Calculated properties

r2SCAN meta-GGA run on P42/nmc tetragonal ZrO₂, Al on 6.25% of cation sites, compensating O vacancies on 1.56% of O sites, clamped to the polar phase's (111) plane at -3% biaxial strain, in its own lowest orientation, one quasi-random Zr30Al2O63 cell (remark: the same calculation in r2SCAN+rVV10 missed its lab check) finished: energy relative to the antipolar Pbca film = -47.6 meV per formula unit
r2SCAN meta-GGA run on tetragonal Hf₀.₅Zr₀.₅O₂:Ge (P42/nmc, Ge at 6.25% of cations), clamped to the polar phase's (111) plane at -3% biaxial strain, in its own lowest orientation, one quasi-random Hf15Zr15Ge2O64 cell (remark: the same calculation in r2SCAN+rVV10 missed its lab check; the tetragonal cell is distorted, and is tetragonal only on average) finished: energy relative to the antipolar Pbca film = -40.5 meV per formula unit